Computed values

1. *Al(CH3)2Cl decomposition to *Al(CH3)Cl + *CH3 over the Al-terminated (100) facet of RuAl already covered by 13.0 F adatoms per nm², surface cell area 1.07 nm²: RPBE//rev-vdW-DF2 (remark: the barrier may be too high, as the path starts above the reactants' lowest state; the surface itself rearranges; the layer rearranges into a higher form than its reference, and a lower one may exist; any barrier to entering the layer is left out) transition-state energy referenced to the vapour-phase reactant 0.56 eV
2. fluorinated m-ZrO2(-111) with 18.0 F/nm², reaction Zr* + F* + HNMe2(g) → Zr(NMe2)* + HF(g) at a top Zr atom (originally bonded to 6 F; already out on the surface, 6.4 Å from its lattice site), after surface restructuring, in a cell of 1.33 nm²: RPBE//r2SCAN+rVV10 (remark: not checked against measurements; includes a rearrangement of the surface; the surface has many rebuilt forms, and lower ones may exist; the surface is metastable, as it has a lower form) ΔE of ligand uptake 1.72 eV
3. the reaction Al(CH3)Cl2* → AlCl2* + CH3* on Al/Cu-terminated θ-CuAl2(101): RPBE//rev-vdW-DF2 activation energy (E_a) relative to the adsorbed reactant state 0.55 eV, transition-state energy referenced to the vapour-phase reactant -0.02 eV
4. protonolysis reaction RuF5(g) + HI(g) → RuF4I(g) + HF(g): r2SCAN-D4//ωB97X-D3(BJ) (remark: the same calculation in ωB97M-V missed its lab check on transition metals' reaction enthalpies) enthalpy change of the reaction at 298 K -103.5 kJ/mol
5. dinickel silicide (Ni2Si) (space group Pnma), Fe diffusion by exchange with a vacancy, Ni sublattice, paired with V_Ni, lattice parameters b < a < c: optB86b-vdW on r2SCAN geometries Fe magnetic moment at the saddle point 0.96 μ_B
6. Si(110) covered with hydrogen except at the reacting site, band of the antisymmetric Ge-H stretch of GeH3 bonded to Si (2 modes per cell) at the reacting site after the step Ge2H6(g) → GeH3* + GeH3* (at two top atoms that face each other across a trough (bare Si and bare Si)), cell area 1.3 nm²: DFT (PBEsol) (remark: the product may have lower forms) harmonic freq. (intensity-weighted avg.) 2094 cm-1
7. the reaction H2O* → OH* + H* on Rh(111) precovered with 1.3 hfac per nm², 1.57 nm² cell, hfac: hexafluoroacetylacetonate: optB88-vdW//rev-vdW-DF2 (remark: the same calculation in rev-vdW-DF2 missed its lab check on clean surfaces' barriers; any barrier to entering the layer is left out) transition-state energy referenced to the vapour-phase reactant 0.24 eV
8. titanium trialuminide (TiAl3) (space group I4/mmm), V_Al–Br complex, most favorable of the nonequivalent Al sites, Br surrounded by 4 Ti and 8 Al, counting the cost of creating the vacancy, chemical potentials of Br from gaseous Br2 and of Al from its elemental phase: PBEsol on rescaled r2SCAN geometries (remark: not checked against measurements) energy of solution ΔE_sol (ZPE not included) 1.45 eV, ΔE_sol (with r2SCAN ZPE correction) 1.47 eV
9. hydrogenated amorphous silicon carbide (SiC:H) with 42% H (modelled as Si40C44H60), reaction Si-C + H2S → Si-SH + H-C of one molecule with one Si-C bond, at one 1.9 Å bond picked for a low transition state, with the attacked Si bonded to 4 C, and the leaving C to 4 Si at angles of 86°, 121° and 122° to the bond: r2SCAN+rVV10 (remark: the glass is a bond-switching model) ZPE correction to the energy of the unreacted molecule next to the bond (relative to the free gas and bare glass) 0.08 eV, change in zero-point energy on reaction (from the free molecule and the empty glass) 0.15 eV
10. clean (0001) surface of ruthenium, band of the antisymmetric deformation of CH3 bonded to N (2 modes per cell) at the reacting site after the step NMe2* → NMe* + CH3* (earlier: NMe2 is adsorbed alone), cell area 1.0 nm²: r2SCAN+rVV10 (remark: such values missed their lab check in r2SCAN+rVV10; the product may have lower forms) harmonic freq. (intensity-weighted avg.) 1450 cm-1, harmonic wavenumber after deuteration (H → D) 1044 cm-1
11. amorphous In-Ga oxide (In:Ga = 3:1), In atom (bonded to 6 O; 2.74 Å from the defect) at interstitial H (charge -1; as H on metal; nearest metals In at 1.8 Å, Ga at 2.1 Å, In at 2.7 Å, In at 2.9 Å and In at 3.3 Å): r2SCAN meta-GGA (remark: not checked against measurements; a learned potential made the glass; usually not the lowest form at this charge; without the cell's charged background, about 0.2 eV higher per unit of positive charge; with the core hole its sign may differ) initial-state In 1s core-level binding energy shift relative to the In average in the defect-free film -0.35 eV, initial-state In 1s core-level shift (CLS) from the same atom's binding energy in the pristine structure -0.17 eV
12. (-111) facet of monoclinic HfO2 hydroxylated to 2.3 terminal and 2.3 bridging OH sites per nm², band of the antisymmetric C-H stretch of CH3 bonded to C (3 modes per cell) at the reacting site after the step O-H* + AlEt3 → O-AlEt2* + C2H6, cell area 1.3 nm²: rev-vdW-DF2 (remark: such values missed their lab check in r2SCAN+rVV10; the product may have lower forms) harmonic freq. (intensity-weighted avg.) 2962 cm-1
13. Ir(cyclo-CCHCHCHCH)* → Ir* + cyclo-CCHCHCHCH* on Ir(100): rev-vdW-DF2 (remark: this method puts whole depositions too far uphill; an adsorbate's ring lies on the surface, and has nearly left its metal) ΔE_rxn (species adsorbed separately) 0.23 eV
14. Si dangling bond (backed by two N and one O) with added S near the interface of SiO2 on Si3N4, in the amorphous Si3N4, 0.7 Å away from interface 2: HISS (remark: one site in one model; a lower structure may be missing; the passivant also bonds to other atoms; a nearby site is lower; a lower state of another sort isn't counted; the same calculation in HSE06 missed its lab check) E_t − E_v (+1/0), a-Si3N4 0.25 eV
15. densified a-SiO2, reaction Si-O + HCl → Si-Cl + H-O of one molecule with one Si-O bond, one scissile bond of 1.65 Å selected for a low-lying transition state, with 4 O around the target Si and 2 Si around the leaving O, whose other bond is at 116° to it: transition-state theory on r2SCAN+rVV10 (remark: not checked against measurements; the glass is a bond-switching model; may be several orders of magnitude too high; rough, as the saddle's unstable mode wasn't resolved; no tunnelling or back reaction) log10 of the rate constant in s⁻¹ from the pre-reaction complex at 25 °C -9.0, reaction rate per bond at 25 °C in equilibrium with a gas reservoir at 1 bar (log10 of the value in s⁻¹) -9.4
16. zincblende gallium phosphide (space group F-43m), Te_{P}-v_{P} pair, charge +1, spin 1/2, about C1 symmetry, nucleus: Ga with 2 P at 2.41 to 2.43 Å, 1 Ga at 2.70 Å and 1 Te at 2.89 Å, 3.46 Å from the atom with the most spin: HSE06 hybrid DFT (remark: this charge is never the stable one; the isotropic part lacks core polarization) ⁶⁹Ga isotropic hyperfine coupling 169 MHz, b(⁶⁹Ga) (axial hf term, A∥ = a + 2b) 18.4 MHz
17. Mg occupying Si sites at the coincidence-lattice interface of tetragonal WSi2(110) against Ti-terminated TiN(111), 0.71 nm² of interface per solute atom, surface cell ratio 4:9, relative rotation 0.2°, residual TiN strain 1.2% / 0.4%: r2SCAN meta-GGA (remark: this method missed its lab check; an idealized interface, with no sites tried inside the TiN; the conductor would break within itself first) Rice-Wang strengthening energy per solute atom (positive = strengthening, negative = embrittling), solute remaining on the TiN surface -0.19 eV, change in Griffith work of interfacial separation due to the solute, per unit area, solute on the TiN free surface after cleavage -0.04 J m⁻²
18. ordered AlSb0.125As0.875 (space group F-43m), K_{Al}, ordered-alloy host, Wyckoff position 16e, coordinated by 4 As atoms (mean bond length 2.48 Å): DD-RSH-CAM lower end of the stable charge-state range -2 e
19. clean GaN(10-10) surface, C atom (in C8H13Pt; bonded to 3 C, and to N of the surface) of reacted Pt(MeCp)Me3 (split into C8H13Pt (on Ga and N) and CH3 (on Ga)), coverage = 1.01/nm2: PBEsol ΔSCF on r2SCAN+rVV10 geometries (remark: not checked against measurements; other products may be lower) core-level C 1s binding-energy shift (relative to C bonded to 3 C and Pt in gaseous Pt(MeCp)Me3) 0.95 eV
20. six-coordinated surface site of GaF3(01-12), reaction Ga* + 3 F* + 3 HCOOH(g) → Ga vacancy + Ga(HCOO)3(g) + 3 HF(g) at a top Ga atom (originally bonded to 6 F), 2.01 nm² surface cell: RPBE//r2SCAN+rVV10 (remark: r2SCAN+rVV10 missed its lab check on which materials etch) overall reaction energy per atom removed 1.96 eV
21. solid Ni(C14H20Si2) (C14H20Si2 has SMILES C[Si](C)(c1ccc[cH-]1)[Si](C)(C)[c-]1cccc1), crystalline molecular solid, P21/c symmetry, primitive-cell Z = 8: rev-vdW-DF2 (remark: this method missed its lab check on differences between like compounds; this functional's sublimation energies depend on the pseudopotentials) E_sub (no ZPE or thermal corrections) 112.4 kJ/mol, Δ_subH at 298 K (approximated by static Δ_subE − 2RT) 107.4 kJ/mol, cohesive energy of the crystal relative to unrelaxed molecules 114.4 kJ/mol, negative of the intramolecular strain energy in the crystal -2.1 kJ/mol
22. O interstitial in amorphous In-Zn-O (In:Zn = 1:3), at a site where it sits at charge 0 as a peroxide ion, one O bonded to Zn at 1.98, 2.04 and 2.42 Å, the other O to Zn at 1.98 and 2.04 Å, E_F at the CBM, referenced to ½O2: HISS (remark: a learned potential made the glass; not checked against measurements, and a related check on crystals missed; one site in one model; includes a lasting rearrangement of the glass) formation energy in charge state -2 -1.23 eV
23. vapor-phase conversion of MoH3Cl2 and SiH4 into MoH4Cl and SiH3Cl by exchange of ligands: ωB97M-V//ωB97X-D3(BJ) Eckart tunnelling correction κ for the highest-energy TS at 100 °C 1, Eckart tunnelling correction κ for the highest-energy TS at 200 °C 1, Eckart tunnelling correction κ for the highest-energy TS at 300 °C 1, Eckart tunnelling correction κ for the highest-energy TS at 400 °C 1
24. zircon-type hafnium silicate, Al_{Si}-Si_{Hf} pair, charge -2, spin 1/2, about C1 symmetry, nucleus: Si with 3 O at 1.67 to 1.77 Å, part of the defect and with the most spin: r2SCAN on HSE06 geometries (remark: the isotropic part lacks core polarization) isotropic HFCC of ²⁹Si -2384 MHz, axial component b of the ²⁹Si hyperfine tensor (A∥ = a + 2b) -53.9 MHz